Crystal, Space group, System, Functional, Remark, Result
CuGePS, "R3m, No. 160", -, PBEsol, -, "lowest optical phonon frequency at Γ (imaginary shown as negative) 71.55 cm-1; lattice thermal conductivity at 300 K, averaged over x, y and z 22.72 W/(m K); phonon thermal conductivity κph in the plane normal to c at 300 K 23.28 W/(m K); isotropic average of the lattice thermal conductivity tensor at 300 K in the absence of isotopic disorder 23.82 W/(m K)"
MoAl2, "P4/mmm, No. 123", -, HSE06, doubtful: it includes the strain energy of another functional's geometry, formation energy per atom -0.10 eV/atom
W3CrSi2C6, "P3m1, No. 156", -, PBEsol, -, bulk modulus B0 216 GPa
InGa2BPN3, Cm, -, HSE06, -, formation energy per atom -0.13 eV/atom
YNbSi, "P4/nmm, No. 129", -, PET-MAD-S 1.6 (machine-learned potential), -, second-order elastic constant C11 109.0 GPa; second-order elastic constant C12 112.7 GPa; second-order elastic constant C13 51.14 GPa; second-order elastic constant C33 141.1 GPa; second-order elastic constant C44 48.81 GPa
CdHg2ZnTeS3, "Amm2, No. 38", +2.25% [010]/[001] shear strain, r2SCAN+D3(BJ), -, strain energy 1.122 meV per atom; shear stress τ 0.616 GPa
SrNaN, "I4mm, No. 107", -, HSE06, -, computed bandgap energy 1.01 eV
NaLiAgAs, "F-43m, No. 216", -, PBEsol+D3(BJ), -, mean atomic volume 16.2 Å³ per atom
TaIrRhZn, "I-4m2, No. 119", -, PET-OMat-S (machine-learned potential), -, second-order elastic constant C44 113.4 GPa; isotropic Poisson ratio (VRH) 0.333; vL (polycrystal) 4.792 km/s; transverse elastic wave velocity in the polycrystal 2.399 km/s; Debye temperature from elastic constants 324.8 K
SbNO, "Cc, No. 9", +1% (001) biaxial strain, PET-OMat-S (machine-learned potential), -, mean atomic volume 21.1 Å³ per atom
TiSe2, "Pbca, No. 61", -, MACE-MPA-0 (machine-learned potential), without LO-TO splitting, highest phonon wavenumber at q = 0 (without LO–TO splitting) 220 cm-1
Ti2MnB2, "Cmmm, No. 65", -, TM, -, D(E) averaged from about 0.2 eV below to about 0.2 eV above EF 0.448 states/eV per atom
HgN2, "C2/m, No. 12", -, PBEsol, -, formation energy per atom 0.11 eV/atom
ordered Sn0.25Ge0.75, "R-3m, No. 166", uniaxial strain ε = +1% along [11-20], GFN1-xTB (tight binding), -, strain energy 0.552 meV per atom; uniaxial stress (tension positive) 0.634 GPa
BaSrNi2Ru2Ge4, C222, -, PBEsol, -, mean atomic volume 19.0 Å³ per atom
Ti5MoCN5, P3m1, -, SevenNet-0 (machine-learned potential), -, bulk modulus B0 279 GPa